Simulation summary

PET-OMat-S+D3(BJ) (machine-learned potential) run on In₂SbI (space group P6₃mc) finished: shear modulus (Hill average) = 7.54 GPa, Young's modulus (Hill average) = 19.70 GPa, elastic constant C11 = 32.65 GPa, elastic constant C12 = 12.72 GPa, elastic constant C13 = 6.60 GPa, elastic constant C33 = 36.12 GPa
r2SCAN meta-GGA run on ZrSnS₂Se₂, two-dimensional crystal (remark: doubtful) finished: ionization potential = 6.43 eV
DFT (PBEsol) run on cubic tantalum(III) nitride finished: density of states within about 0.2 eV of the Fermi level = 0.411 states/eV per atom
rev-vdW-DF2 run on LiMg6MnO8 (space group P4/mmm) finished: density of states within about 0.4 eV of the Fermi level = 0.050 states/eV per atom, largest spin moment on one atom = 3.602 μB
PET-MAD-S 1.6+D3(BJ) (machine-learned potential) run on ZrPtSe₄ (space group P2/c), +0.5% biaxial strain in the (100) plane (remark: without LO-TO splitting) finished: highest zone-center phonon = 243 cm-1
DFT (PBE) run on Rh2O3(II)-type diindium trioxide, +4.5% shear strain between [010] and [100] finished: mean distance to the nearest neighbour = 2.165 Å, shortest distance from In to its first shell of neighbours = 2.154 Å, longest distance from In to its first shell of neighbours = 2.365 Å
r2SCAN meta-GGA run on C16 Zr2Ni (space group I4/mcm), +3% biaxial strain in the (100) plane, other dimensions held finished: mean distance to the nearest neighbour = 2.747 Å, shortest distance from Ni to its first shell of neighbours = 2.701 Å, longest distance from Ni to its first shell of neighbours = 2.825 Å
DFT (PBEsol) run on NbTi₃O₈ (space group Pmm2), +6.75% shear strain between [010] and [100] finished: mean distance to the nearest neighbour = 1.869 Å, shortest distance from O to its first shell of neighbours = 1.791 Å, longest distance from O to its first shell of neighbours = 2.033 Å
DFT (PBE) run on InGa₃As₂Sb₂ (space group P3m1), +0.8% biaxial strain in the (0001) plane finished: computed band gap = 0.00 eV
DFT (PBEsol) run on CdZnF4, sheet, +2.4% uniaxial strain along a shortest lattice vector finished: lattice constant a = 3.368 Å, lattice constant b = 5.705 Å, mean distance to the nearest neighbour = 2.080 Å, height between the outermost atoms = 1.964 Å, shortest distance from Cd to its first shell of neighbours = 2.232 Å, longest distance from Cd to its first shell of neighbours = 2.240 Å
DFT (PBE) run on LiNd2AgP4 (space group P-4m2), on the lattice of LiNd2AgAs4 finished: mean distance to the nearest neighbour = 2.803 Å, mean distance from the P site to its 8 nearest neighbours = 2.915 Å
DFT (PBEsol) run on Ga₃As₂Sb (space group P3m1) finished: shear modulus (Hill average) = 36.20 GPa, Young's modulus (Hill average) = 90.77 GPa, elastic constant C11 = 113.3 GPa, elastic constant C12 = 38.73 GPa, elastic constant C13 = 30.27 GPa, elastic constant C33 = 128.0 GPa